First-principles data

a HfSSe (Se-Hf-S from the bottom) on HfSe2 bilayer with the HfSe2 layer on AbC and the HfSSe layer on BcA sites (site letters run upward, cations lowercase and anions uppercase, layers constrained to equal in-plane lattice constants) was studied in HSE06 on r2SCAN+rVV10 geometries (remark: not checked against measurements), where its valence band maximum relative to the vacuum above (at Γ) equals -5.935 eV, its share of the valence band maximum on layer 1 from the bottom equals 99 %, its share of the valence band maximum on layer 2 from the bottom equals 1 %, its conduction band minimum relative to the vacuum above (at M) equals -4.849 eV, its share of the conduction band minimum on layer 1 from the bottom equals 55 % and its share of the conduction band minimum on layer 2 from the bottom equals 45 %. Within HSE06 ΔSCF on r2SCAN+rVV10 geometries, a Cl atom (bonded to Ta, and to Hf of the surface; one of 2 alike) of intact adsorbed TaCl5 on clean m-HfO2(-111) (surface coverage 0.76 nm⁻²) (remark: its lab check passed, but had no case like this) is found to have a core-level Cl 2p3/2 binding energy (from the vacuum level of the adsorbate-free surface, calibrated to one measured line) of 204.01 eV.